First-principles data

formula & space group & case & theory & remark & result \\
\hline
nickel monoaluminide & Pm$\bar{3}$m, #221 & V in solid solution, chemical potentials bounded by the elemental phases or spontaneous vacancy formation, competing compounds not considered & RPBE on r2SCAN geometries & the same calculation in r2SCAN missed its lab check & equilibrium activation energy of diffusion by Al vacancies, from its most stable site (Ni-rich) 2.72 eV; equilibrium activation energy of diffusion by Al vacancies, from its most stable site (Al-rich) 4.19 eV \\
reaction SiH2I2* → SiH2I* + I* on Si-terminated PtSi(011) (axes b < a < c) precovered with 6.3 I per nm² & - & simulation cell of 1.58 nm² in the surface plane & rev-vdW-DF2 & the barrier may be too high, as the path starts above the reactants' lowest state; the layer rearranges into a higher form than its reference, and a lower one may exist & I-Si distance in the transition state (breaking bond) 2.59 Å; magnitude of the transition state's imaginary frequency (rigid slab) 29 cm-1; net Bader charge on the adsorbate in the transition state 0.04 e; zero-point correction to the forward barrier -0.03 eV \\
amorphous In-Ga-Zn oxide (In:Ga:Zn = 2:1:1) & - & O atom (bonded to 3 In and 1 Zn; 3.15 Å from the defect) at an O vacancy with one H 2.6 Å away (charge -1; as H on metal; the missing O was bonded to 2 In and 2 Zn; the metals nearest to the vacant site are Zn at 1.6 Å, In at 1.9 Å, In at 2.1 Å, Zn at 2.5 Å and Zn at 3.5 Å) & r²SCAN & such values missed their lab check; a learned potential made the glass; metals trap two of the electrons, and in HSE06 such forms are almost never as stable as charge +1 & quadrupole coupling C_Q of ¹⁷O 1.46 MHz; field-gradient asymmetry η 0.24 \\
titanium mononitride & Fm$\bar{3}$m, #225 & Sn$_{\mathrm{i}}$ migration & RPBE on r2SCAN geometries & not checked against measurements & migration barrier (in all three dimensions) 1.79 eV; solution energy at the highest saddle (against bulk Sn) 15.91 eV; energy of the true interstitial above the lowest form, where it takes a host atom's site 0.65 eV; migration barrier as a true interstitial, never resting on a host atom's site 1.14 eV \\
beta-Si$_3$N$_4$ (10$\bar{1}$0) (clean surface) & - & surface Si atom (bonded to 3 N, and to O of the adsorbate; 0.5 Å above the adsorbate-free surface's top heavy atom) beside intact adsorbed acetic acid, adsorption density 0.76 nm⁻² & r2SCAN on r2SCAN+rVV10 geometries & at best metastable, as a reacted form is lower; a bond of the surface opens & Bader charge of Si (ground state) 3.10 e; Bader charge of Si (with the core hole, counting its charge) 3.11 e \\
rock-salt AlN co-doped with 16.7 at.% Be and 16.7 at.% Ge (cation basis) & - & 0 GPa, Al$_{32}$Be$_8$Ge$_8$N$_{48}$ quasirandom supercell, single configuration & r²SCAN & the same calculation in r2SCAN+rVV10 missed its lab check & energy relative to the wurtzite phase 531.9 meV per formula unit \\
gaseous RuMe(CO) & - & name: carbonyl(methyl)ruthenium & binary-encounter-Bethe (BEB) theory on G0W0 levels//ωB97X-D3(BJ) & not checked against measurements & electron-impact ionization rate coefficient (Maxwellian electrons, kT = 2 eV) 9.6e-16 m³/s; electron-impact ionization rate coefficient (Maxwellian electrons, kT = 3 eV) 5.5e-15 m³/s; electron-impact ionization rate coefficient (Maxwellian electrons, kT = 5 eV) 2.7e-14 m³/s; electron-impact ionization rate coefficient (Maxwellian electrons, kT = 10 eV) 1.2e-13 m³/s \\
a-In–Ga–Zn–O with cation ratio In:Ga:Zn = 2:1:2 & - & O atom (neighbours Ga at 1.90 Å (which has 4 O), Zn at 2.02 Å (4 O), In at 2.13 Å (5 O), In at 2.32 Å (5 O); 1.67 Å from the defect) at an O vacancy (charge +2; the missing O was bonded to 2 In, 1 Ga and 1 Zn; nearest metals Ga at 1.6 Å, Zn at 2.1 Å, In at 2.6 Å, In at 2.8 Å and Zn at 3.4 Å) & LAK ΔSCF on r2SCAN geometries & not checked against measurements; a learned potential made the glass; without the cell's charged background, about 0.2 eV higher per unit of positive charge & core-level O 1s binding-energy shift (relative to its element's mean in the defect-free film) 0.46 eV \\